1. Li₂TaNbO₆ (lithium tantalum niobium oxide) [R3̄, #148], biaxial ε∥ = +3%, (0001) plane: PBE (remark: without LO-TO splitting) highest-frequency Γ mode without LO–TO splitting 854 1/cm
2. As2 I2 In1 V1 [Cm, #8]: PBE+D3(BJ) mean first-shell distance ⟨R⟩ for the In site 2.637 Å
3. AlN [P63/mmc], started as NiAs type: TPSS bulk modulus B 247 GPa; vs expt.: AlN (P63mc): bulk modulus = 201 GPa (ceramic, hot pressed, 1% porosity)
4. beta-Ge₃N₄: LDA (remark: doubtful) formation energy from the elements -0.39 eV per atom; vs expt.: Ge3N4 (phase not stated): formation enthalpy = -61.9 kJ/mol (298 K)
5. Hf1 S1 Se3 Sn1 [P3m1, #156]: PBE+D3(BJ) elastic stiffness coefficient c33 38.82 GPa, elastic stiffness coefficient c44 11.40 GPa, ν_VRH 0.232
6. KNa3EuSn6 [P63/mmc]: PBE+U lattice parameter along the a axis 10.56 Å, c lattice constant 7.195 Å
7. Ta-Nb-Mo-Co compound TaNbMo₂Co₈ [P3m1, #156], +2% uniaxial deformation along [11̄00], cell otherwise fixed: r2SCAN (remark: doubtful) strain energy Es 4.892 meV per atom, tension-positive uniaxial stress 5.992 GPa
8. W₃MoO₁₂ (tungsten molybdenum oxide) [I4mm, #107], at 6 GPa: PBEsol (remark: doubtful) effective mass of electrons 0.23 m0
9. As1 B6 N5 [P6̄2m, #189]: LDA formation energy from the elements -0.90 eV per atom
10. Pb2 S3 Se1 Sn2 [R3m, #160]: LDA lowest q = 0 optical phonon frequency ν_opt (minus sign if imaginary) 26.94 1/cm
11. Ag1 Li1 Nb1 O6 Ta1 [R3, #146]: PBEsol cell volume per atom 12.1 Å³ per atom
12. Bi1 S3 Sb1 [R3m, #160]: PBE+D3(BJ) cell volume per atom 24.6 Å³ per atom